| Formula | Symmetry | Theory | Bulk modulus [GPa] | experimental value |
|---|---|---|---|---|
| triclinic Li5NiNb6O18 | P1 | r2SCAN meta-GGA | 130 | - |
| TiWNi6 | Pmm2 | r2SCAN meta-GGA | 241 | - |
| orthorhombic KAgTe | Pnma | r2SCAN+rVV10 | 35 | - |
| BaLu2O4 | Cmcm | r2SCAN meta-GGA | 133 | - |
| triclinic ordered Zr3Ge0.0625Si0.9375 | P1 | r2SCAN meta-GGA | 117 | - |
| monoclinic ordered Hf0.2Ti0.8Te2 | C2/m | r2SCAN+rVV10 | 30 | - |
| cubic Ti2WIn | Fm-3m | r2SCAN meta-GGA | 159 | - |
| orthorhombic BaPdS2 | Cmcm | r2SCAN meta-GGA | 45 | - |
| cubic Lu2CdSe4 | Fd-3m | r2SCAN+rVV10 | 63 | - |
| CaScNi | Cmcm | r2SCAN meta-GGA | 41 | - |
| Tb3P2S | Immm | r2SCAN+rVV10 | 98 | - |
| hexagonal Os3Rh | P-6m2 | r2SCAN meta-GGA | 384 | - |
| rhombohedral Co2Cu3 | R-3m | r2SCAN meta-GGA | 177 | - |
| orthorhombic YMoN3 | Pna21 | r2SCAN meta-GGA | 168 | - |
| BaBi3 | Pm-3m | r2SCAN meta-GGA | 42 | - |
| tetragonal Cs5Hg19 | I4/m | r2SCAN+rVV10 | 22 | - |
| Sc5SnS4 | C2/m | r2SCAN meta-GGA | 90 | - |
| trigonal Ba3MnNb2O9 | P-3m1 | r2SCAN+U | 143 | - |
| trigonal LaGaSn | P3m1 | r2SCAN+rVV10 | 64 | - |
| orthorhombic Ta4BTe8 | Pbam | r2SCAN+rVV10 | 29 | - |
| tetragonal Ni8Ge | I4/mmm | r2SCAN meta-GGA | 211 | - |
| cubic CaYRuH6 | F-43m | r2SCAN meta-GGA | 77 | - |
| triclinic Hg8Zn3FeTe12 | P1 | r2SCAN+rVV10 | 46 | - |
| CaF2-type CoSi2 | - | r2SCAN meta-GGA | 198 | CoSi2 (Fm-3m): bulk modulus 158 GPa (298 K, 660 A film on Si(100), from fitted C11 and C12, Brillouin scattering) |